Simulation summary

We ran rev-vdW-DF2 on inward diffusion of O at the stepped Rh(211) surface (the most weakly bound atom of an adsorbed layer of 9.9 O atoms/nm² (7 per cell), with the others left on the surface, from its most stable site on the surface to that up to 2.15 Å deep) (remark: not checked against measurements; rough, as the saddle is mainly a motion of other atoms; the saddle leads to a state with another adatom moved) and found that its zero-point correction to the barrier is -0.02 eV and its rate prefactor (300 °C) is 6.8e+12 s⁻¹.